Calculated properties

Crystal	Space group	Case	Method	Magnetic moment of Zr (at the transition state) [μB]	Relaxation volume (at the transition state) [Å³]	Shortest Zr-Cu distance (at the transition state) [Å]	Shortest Zr-Al distance (at the transition state) [Å]
CuAl2	I4/mcm	Zr migration by the vacancy mechanism, on Al's site, paired with a vacancy of Al	r²SCAN	0.0	6.2	2.69	2.86